{"compound": "clean molybdenum (110) versus OH-terminated amorphous SiO2 (4.1 OH/nm²)", "system": "initial uptake of tricarbonyl(cycloheptatriene)molybdenum after the inhibitor pyridine (100 Pa; a layer with a one-molecule gap in each cell wherever it stays), at 10 Pa precursor", "method": "transition-state theory on r2SCAN+rVV10 (no better than guessing on published processes)", "remark": "this method missed its lab check on sticking probabilities; first steps on ideal surfaces, not a film's selectivity; one patch of a glass that a learned potential made; the limits are for a further step that takes 1 s or no time; the slab has a lower form; this approach missed its lab check on selectivity; uptake on Mo(110) is rough; uptake on SiO2 may be too low", "lower limit of log10 of the uptake rate on Mo(110) over that on SiO2 (250 °C)": -6.9, "lower limit of log10 of the uptake rate on Mo(110) over that on SiO2 (350 °C)": -6.1, "upper limit of log10 of the uptake rate on Mo(110) over that on SiO2 (250 °C)": -4.2, "upper limit of log10 of the uptake rate on Mo(110) over that on SiO2 (350 °C)": -1.7}